Calculated properties

* BaNiGe in C2/m: r2SCAN resistivity–mean free path product along the worst axis 39.1 ×10⁻¹⁶ Ω m²
* Y3Pd2AuIn3 in P-62m: r2SCAN resistivity–mean free path product along the worst axis 29.4 ×10⁻¹⁶ Ω m²
* NbIr6Al5 in Immm: r2SCAN resistivity–mean free path product along the worst axis 68.4 ×10⁻¹⁶ Ω m²
* Mg3PdAl3Si2 in P-62m: r2SCAN resistivity–mean free path product along the worst axis 25.6 ×10⁻¹⁶ Ω m²
* NbVNiRh in Pmmm: r2SCAN resistivity–mean free path product along the worst axis 10.3 ×10⁻¹⁶ Ω m²
* LaMn2C2 in I4/mmm: r2SCAN resistivity–mean free path product along the worst axis 19.0 ×10⁻¹⁶ Ω m², transport spin polarization P_t -5 %
* Ca3IrAg2 in Cmmm: r2SCAN resistivity–mean free path product along the worst axis 22.3 ×10⁻¹⁶ Ω m²
* Sc2Cu2Ga3 in Cmcm: r2SCAN resistivity–mean free path product along the worst axis 26.1 ×10⁻¹⁶ Ω m²
* Y2RhSn in P2_1/m: r2SCAN resistivity–mean free path product along the worst axis 62.4 ×10⁻¹⁶ Ω m²
* Ca2Pd3ZnSi4 in P-4m2: r2SCAN resistivity–mean free path product along the worst axis 21.2 ×10⁻¹⁶ Ω m²
* Y2Rh9B6 in P6/mmm: r2SCAN resistivity–mean free path product along the worst axis 26.0 ×10⁻¹⁶ Ω m²
* Ti4GaSiN2 in P-6m2: r2SCAN resistivity–mean free path product along the worst axis 18.9 ×10⁻¹⁶ Ω m²
* Hf2Co3Ni4 in Fmmm: r2SCAN resistivity–mean free path product along the worst axis 19.8 ×10⁻¹⁶ Ω m²
* BaCaSi2 in Pmc2_1: r2SCAN resistivity–mean free path product along the worst axis 81.1 ×10⁻¹⁶ Ω m²
* Sr3Pt7In2 in R-3m: r2SCAN resistivity–mean free path product along the worst axis 24.5 ×10⁻¹⁶ Ω m²
* ZnAuO2 in R-3m: r2SCAN resistivity–mean free path product along the worst axis 10.1 ×10⁻¹⁶ Ω m²
* TiRuRhIr in Pmmm: r2SCAN resistivity–mean free path product along the worst axis 6.47 ×10⁻¹⁶ Ω m²
* CsAu3Ga2 in Pnma: r2SCAN resistivity–mean free path product along the worst axis 58.4 ×10⁻¹⁶ Ω m²
* MoFeGaC in P-3m1: r2SCAN resistivity–mean free path product along the worst axis 83.4 ×10⁻¹⁶ Ω m²
* Ca2Pd3Ga4Ge in P-4m2: r2SCAN resistivity–mean free path product along the worst axis 41.6 ×10⁻¹⁶ Ω m²
* Ba2Mg4In3Ga in P-4m2: r2SCAN resistivity–mean free path product along the worst axis 21.8 ×10⁻¹⁶ Ω m²
* Ca2NiRh4B4 in Fmmm: r2SCAN resistivity–mean free path product along the worst axis 63.3 ×10⁻¹⁶ Ω m²
* Ca2Cu15Ag2 in R-3m: r2SCAN resistivity–mean free path product along the worst axis 13.9 ×10⁻¹⁶ Ω m²
* Ca3PtAu in P21/c: r2SCAN resistivity–mean free path product along the worst axis 41.8 ×10⁻¹⁶ Ω m²
* V2SnC in R-3m: r2SCAN resistivity–mean free path product along the worst axis 43.4 ×10⁻¹⁶ Ω m²
* YZrRu in P-62m: r2SCAN resistivity–mean free path product along the worst axis 22.6 ×10⁻¹⁶ Ω m²
* Pd5Cu2Au5 in C2/m: r2SCAN resistivity–mean free path product along the worst axis 13.8 ×10⁻¹⁶ Ω m²
* Ni3Ir in Cmmm: r2SCAN resistivity–mean free path product along the worst axis 7.29 ×10⁻¹⁶ Ω m², transport spin polarization P_t 6 %
* Sr7Ag2Au2 in Imm2: r2SCAN resistivity–mean free path product along the worst axis 35.5 ×10⁻¹⁶ Ω m²
* CaRuB in P-6m2: r2SCAN resistivity–mean free path product along the worst axis 35.6 ×10⁻¹⁶ Ω m²
* PuOs3B2 in P6/mmm: r2SCAN resistivity–mean free path product along the worst axis 15.9 ×10⁻¹⁶ Ω m²
* VMn2Rh in P4/mmm: r2SCAN resistivity–mean free path product along the worst axis 14.2 ×10⁻¹⁶ Ω m², transport spin polarization P_t 49 %